Calculated properties

compound & space group & system & functional & remark & result \\
\hline
monoclinic ordered Mg0.75Zn0.25O & C2/m & (010)-plane biaxial strain: +1.6% & LDA & - & calculated electronic band gap 3.14 eV \\
tetragonal MgNb2Ni3 & P4/mmm & - & HISS & without LO-TO splitting & highest-frequency Γ mode without LO–TO splitting 292 cm^-1 \\
orthorhombic La3YC8 & Immm & - & r2SCAN & - & average DOS within approximately ±0.4 eV of the Fermi level 0.317 states/eV per atom; largest normal-mode wavenumber at the simulation cell's Brillouin-zone center 1695 cm^-1; E_mix (ref. YC2 and LaC2, both I4/mmm) 25.65 meV atom⁻¹ \\
CoRh3Fe2Ga2 & Fmmm & - & PBEsol & - & E_mix (ref. Co2FeGa and Rh2FeGa, both P4/mmm) 22.35 meV atom⁻¹; ν_VRH 0.325; longitudinal wave speed cL in a polycrystal 5.703 km/s; transverse wave speed cT in a polycrystalline solid 2.904 km/s; Debye temperature (elastic) 414.6 K \\
PbGe5 & P63mc & - & r2SCAN & - & ΔEf 0.16 eV atom⁻¹ \\
monoclinic VNiSi & C2/m & - & HSE06 & - & calculated electronic band gap 0.00 eV \\
tetragonal BaLaZr2O5 & P4/mmm & - & MACE-MPA-0 (machine-learned potential) & - & bulk elastic modulus 130 GPa \\
rhombohedral BaAuH3 & R3m & - & LDA & doubtful: the gap is so narrow that the bands may be inverted & effective mass of electrons 0.26 m_e \\
NbAu4 & I4/m & - & HSE06 & - & atomic volume 17.3 A^3/atom \\
CsKWO2F4 & Cm & - & r2SCAN & - & atomic volume 18.0 A^3/atom \\
tetragonal ordered Ba0.5Sr0.5FBr & P4mm & - & PBEsol & doubtful: two programs disagree under PBEsol & lattice thermal conductivity (κxx + κyy + κzz)/3 at 300 K 1.727 W/mK; in-plane (⊥ c) lattice thermal conductivity at 300 K 2.016 W/mK; c-axis lattice thermal conductivity at 300 K 1.149 W/mK; directionally averaged lattice thermal conductivity at 300 K without isotope scattering 1.733 W/mK \\
trigonal TiZrTaSe6 & P3m1 & (0001)-plane biaxial strain: +1.5% & r2SCAN+rVV10 & - & atomic volume 23.7 A^3/atom \\
tetragonal MgPd5As & P4/mmm & - & r2SCAN & - & ΔEf -0.53 eV atom⁻¹ \\
Zr3C2As & P63/mmc & on the lattice of Ti3C2As & r2SCAN & - & mean distance to the closest neighbouring atom 2.237 Å; average distance from the Zr site to its first coordination shell 2.197 Å \\
tetragonal ordered Ba0.5Sr0.5TaNS2 & I4mm & - & r2SCAN & - & mass per unit volume 6.071 g/cm^3; mean distance to the closest neighbouring atom 2.345 Å; length of lattice vector a 6.940 Å; lattice constant c 8.440 Å; S-site bond length averaged over the 2 nearest neighbours 2.491 Å \\
NaCl-type SnAs & - & - & PBEsol & - & atomic volume 23.3 A^3/atom \\